{"compound": "Ba2LaTaO6", "space_group": "C2/m", "method": "r2SCAN", "average distance d_avg from Ba to the 5 nearest atoms [angstrom]": 2.787}
{"compound": "BaSrCdSb2", "space_group": "Cm, monoclinic", "method": "HSE06", "average distance d_avg from Ba to the 5 nearest atoms [angstrom]": 3.478, "average distance d_avg from Sr to the 5 nearest atoms [angstrom]": 3.406}